Computed values

Compound & Symmetry & Case & Functional & Remark & Relative energy E$_{rel}$ (reference: R-3 ordering) [meV atom⁻¹] \\
\hline
CuAlF6 & P-3 & - & optPBE-vdW & doubtful: it includes the strain energy of another functional's geometry & -33.35 \\
CdIn$_{2}$SiO$_{6}$ & R3, #146 & ordered R3 structure with 62% unlike-atom pairs & r²SCAN & - & -7.081 \\